DFT results

formula & case & functional & remark & ⁶⁷Zn quadrupolar coupling constant CQ [MHz] & Voronoi spin population of the atom [electrons] \\
\hline
B4 zinc oxide & silver–sodium defect pair (AgZn–NaZn), charge -1, spin 1/2, about Cs symmetry, nucleus: Zn with 4 O at 1.92 to 1.97 Å, 3.27 Å from the atom with the most spin, mean of 2 alike & PBEsol on HSE06 geometries & sensitive to the k-mesh & -7.56 & 0.006 \\
β-gallium(III) oxide & magnesium–zinc defect pair (MgGa–ZnGa), charge -1, spin 1/2, on the Ga site with 4 O at a mean 1.84 Å and the Ga site with 6 O at a mean 2.00 Å, about C1 symmetry, nucleus: Zn with 4 O at 1.89 to 1.99 Å, part of the defect, 1.99 Å from the atom with the most spin & DD-PBE0 on HSE06 geometries & - & 25.1 & 0.004 \\